Computed values

PBEsol on HSE06 geometries gives a C dangling bond (backed by three Si, a C adatom on the hollow site) (charge 0; spin moment 1 μB; 0.4 Å into the amorphous SiO2 from the interface at the Si face (0001) of 4H-SiC; nearest its centre are C at 0.0 Å, Si at 2.0 Å and Si at 2.0 Å) in a stack of 4H-SiC/SiO<sub>2</sub> heterostructure formed on the polar faces (model no. 4) (remark: atoms' shifts narrowly missed their lab check; one small model of the interface) a defect-induced initial-state C 1s CLS of a single atom at 0.0 Å from the centre of the defect of 0.65 eV, a defect-induced Si 2p XPS binding energy shift in the initial-state approximation, averaged over 3 atoms located 2.0 Å from the center of the defect of 0.01 eV, a defect-induced C 1s XPS binding energy shift in the initial-state approximation, averaged over 3 atoms located 2.6 Å from the center of the defect of 0.13 eV, a defect-induced O 1s XPS binding energy shift in the initial-state approximation, averaged over 2 atoms located 3.2 Å from the center of the defect of -0.07 eV, a defect-induced O 1s core-level binding energy shift (initial-state approximation, single atom at 3.6 Å from the defect centre, lower-valued of 2 groups there) of -0.15 eV and a defect-induced initial-state O 1s binding-energy shift averaged over 2 atoms 3.6 Å from the defect center (higher-valued of 2 site types at that distance) of -0.06 eV.